AgHF₂ in R3̄m, rhombohedral, (101̄0) face, film 8.9 angstroms in thickness by LDA => valence band maximum below the vacuum level 6.72 eV
Al₃AsSb₂ in P3m1, trigonal, (112̄0) face, film 4.2 angstroms in thickness by GGA-PBE => valence band maximum below the vacuum level 5.10 eV
zinc blende TlBi, (110) face, film 5.0 angstroms in thickness by GGA-PBE => valence band maximum below the vacuum level 4.26 eV
ordered Sn₀.₅Ge₀.₅S₀.₅Te₀.₅ in Cm, monoclinic, (010) face, film 4.2 angstroms in thickness by GGA-PBEsol => valence band maximum below the vacuum level 4.90 eV